Simulation summary

hybrid DFT (HSE06) gives Sr on Si's site in 3C-SiC (space group F-43m) a minimum Sr–C interatomic distance in charge state -1 of 2.27 Å, a Sr off-site displacement, q = -1 of 0.22 Å, a minimum Sr–C interatomic distance in charge state -2 of 2.30 Å and a Sr off-site displacement, q = -2 of 0.02 Å.